{"formula": "monoclinic In3AuCs2Te6", "sg": "C2/c, no. 15", "case": "temperature: 300", "xc": "Boltzmann equation in r2SCAN+rVV10", "r2SCAN BTE mode-averaged phonon linewidth normalized by frequency at room temperature [%]": 11.64}
{"formula": "orthorhombic Mn3GeO8", "sg": "Cmmm, no. 65", "case": "temperature: 300", "xc": "Boltzmann equation in r2SCAN", "r2SCAN BTE mode-averaged phonon linewidth normalized by frequency at room temperature [%]": 0.76, "coherence fraction κC/(κP + κC) at room temperature from r2SCAN BTE calculations [%]": 0.97}
{"formula": "Rb2CuNbTe4", "sg": "Pca21", "case": "temperature: 300", "xc": "Boltzmann equation in r2SCAN", "r2SCAN BTE mode-averaged phonon linewidth normalized by frequency at room temperature [%]": 9.43}
{"formula": "triclinic Ac2Ge2O7", "sg": "P-1, no. 2", "case": "temperature: 300", "xc": "Boltzmann equation in r2SCAN", "r2SCAN BTE mode-averaged phonon linewidth normalized by frequency at room temperature [%]": 2.61, "coherence fraction κC/(κP + κC) at room temperature from r2SCAN BTE calculations [%]": 27.51}